First-principles data

When orthorhombic RhCdIn [#74] is calculated with AM05, the enthalpy of formation is -0.3 eV per atom. When rhombohedral Zn$_{5}$S$_{3}$Te$_{2}$ [#160] is calculated with GAM, the harmonic mean of the directional hole effective masses is 0.270 mₑ. When tetragonal HfTiLi$_{2}$ [#99] is calculated with PBEsol, the ρ$_{0λ}$ within the basal plane is 17.98 10⁻¹⁶ Ω m² and the product of resistivity and electron mean free path along the c direction is 14.93 10⁻¹⁶ Ω m². We ran r²SCAN on tetragonal SrCu$_{2}$O$_{2}$ [#141] (uniaxial [001] strain of +1%) and found that its length of lattice vector a is 5.432 Å, its c lattice constant is 9.893 Å, its crystallographic density D$_{x}$ is 5.613 g/cm³, its ⟨d$_{NN}$⟩ is 1.964 Å, its minimum first-shell distance around Sr is 2.473 Å and its longest Sr bond length in the first coordination shell is 2.716 Å. Experimentally, unstrained SrCu2O2 (I41/amd) has a = 5.48 Å (single crystal, X-ray diffraction) and a density of 5.51 g/cm³ (single crystal, direct density measurement). We ran PBEsol on tetragonal Ta$_{4}$Cr$_{3}$ [#139] and found that its bulk modulus B$_{0}$ is 230 GPa. When trigonal HgGeS [#156] (biaxially strained by +1.2% in the (0001) plane) is calculated with r²SCAN+rVV10, the wavenumber of the lowest-lying optical phonon at the Brillouin zone centre (negative if imaginary) is 24.06 cm^-1. When CaScCu2Al2 [P-3m1] is calculated with r²SCAN, the cell volume per atom is 19 A^3/atom. We ran MACE-MPA-0 (machine-learned potential) on orthorhombic Al$_{2}$InGaPSb$_{3}$ [#38] and found that its G$_{Hill}$ is 22.40 GPa, its modulus of elasticity (Hill average) is 58.39 GPa, its highest Γ-point phonon frequency of the simulation cell is 359.3 cm^-1, its E$_{mix}$ (ref. In$_{3}$GaPSb$_{3}$ and Al$_{3}$GaPSb$_{3}$, both Amm2) is 18.51 meV atom⁻¹, its VRH Poisson's ratio is 0.303 and its empirical Vickers hardness estimate is 3.382 GPa. When orthorhombic MnAl [#63] is calculated with PBEsol, the wavenumber of the lowest-lying optical phonon at the Brillouin zone centre (negative if imaginary) is 69.37 cm^-1. When Sc4InN5 [Immm] is calculated with PBEsol, the computed E$_{gap}$ is 0.5 eV. When monoclinic ZrTi$_{3}$Si$_{4}$ [#8] (uniaxial [100] strain of -2%) is calculated with r²SCAN, the length of lattice vector a is 7.039 Å, the b-axis length is 7.338 Å, the c lattice constant is 5.087 Å, the crystallographic density D$_{x}$ is 4.678 g/cm³, the ⟨d$_{NN}$⟩ is 2.491 Å and the minimum first-shell distance around Zr is 2.619 Å. When triclinic HfS$_{2}$Br$_{2}$ [#2] is calculated with PET-MAD-S 1.6+D3(BJ) (machine-learned potential), the cell volume per atom is 26 A^3/atom. When infinite-layer CaCuO$_{2}$ ((110)-plane biaxial strain: +1.6%, cell clamped out of plane) is calculated with PBEsol, the mean density of states in a window of roughly ±0.2 eV centred on E$_{F}$ is 0.178 states/eV per atom, the mean carrier speed at the Fermi energy is 6.654 10⁵ m/s, the direction-averaged Drude plasma frequency is 4.281 eV, the bulk resistivity × MFP, directional mean is 18.68 10⁻¹⁶ Ω m², the ΔE vs. the undeformed cell is 5.468 meV atom⁻¹ and the average in-plane normal stress (+ tensile, − compressive) is 4.614 GPa. We ran r²SCAN on tetragonal Al$_{4}$NAs$_{2}$Bi [#82] and found that its cell volume per atom is 21 A^3/atom. When monoclinic BaCaPtO$_{3}$ [#12] is calculated with r²SCAN+rVV10, the enthalpy of formation is -2.3 eV per atom. When orthorhombic TaMoAuPt [#47] (constrained to the TaMoRhPt lattice) is calculated with PBEsol, the mean density of states in a window of roughly ±0.2 eV centred on E$_{F}$ is 0.973 states/eV per atom and the mean carrier speed at the Fermi energy is 3.452 10⁵ m/s.